DFT results

α-cristobalite SiO2(101) with 4.9 single silanols per nm², O atom (in C9H17N2O3Zr; bonded to 2 O) of the adsorbed product of the step O-Zr(C5H5)(NMe2)2* + O3 → O-Zr(C5H5)(NMe2)(NMeCH2-OOOH)* (earlier: ZrCp(NMe2)3 binds at O-H and loses NMe2 as HNMe2), coverage 0.61 per nm²
functional: r2SCAN+rVV10
remark: the product may have lower forms
shortest O–O bond length: 1.41 Å
longest O–O bond: 1.47 Å
perpendicular height above the outermost heavy atom of the adsorbate-free substrate: 2.5 Å